{"compound": "freestanding ZrO2 membrane with (100) faces and 6 cation layers, derived from the antipolar orthorhombic Pbca polymorph", "system": "indexed on a 10.1 × 5.3 × 5.1 Å cell, with 1 × (O replaced by 2 Cl) on each face per 27 Å² cell", "method": "LDA on r2SCAN+rVV10 geometries", "remark": "not checked against measurements", "surface energy (mean of both faces, relative to the crystal and free HCl and H2O at 0 K) [J/m²]": 0.9, "energy relative to the bulk monoclinic (P21/c) phase and free HCl and H2O at 0 K [meV per cation]": 275.5, "energy of the crystal that it was cut from relative to the bulk monoclinic (P21/c) phase [meV per cation]": 26.4, "energy change from the bare film (per O replaced by 2 Cl, taking up HCl and giving off H2O, negative if favorable) [eV]": -1.761, "magnitude of the difference between its faces' vacuum levels [eV]": 0.00}
{"compound": "unsupported (111) nanosheet comprising 3 cationic layers of orthorhombic Pca21-Hf0.5Zr0.5O2", "system": "polar axis c, Hf and Zr in alternate planes, with 1 × (F⁻ added on the positive face and O replaced by F on the negative face) per 45 Å² cell", "method": "r2SCAN on r2SCAN+rVV10 geometries", "remark": "not checked against measurements", "surface energy (mean of both faces, relative to the crystal and free HF and H2O at 0 K) [J/m²]": 0.8, "energy relative to the bulk monoclinic (P21/c) phase and free HF and H2O at 0 K [meV per cation]": 447.9, "energy of the crystal that it was cut from relative to the bulk monoclinic (P21/c) phase [meV per cation]": 54.6, "energy change from the bare film (per pair of charges put on the faces, taking up HF and giving off H2O, negative if favorable) [eV]": -2.950, "vacuum level at the polarization's positive face minus that at its negative face [eV]": 0.38}